Within PET-OMat-S (machine-learned potential), Sn2GeSi7C2 (Cm, #8) (remark: doubtful: the cell and its end members may not have kept one structure) is found to have an energy of mixing from Ge3Si7C2 and Sn3Si7C2 in the Cm structure of 11.62 meV/atom.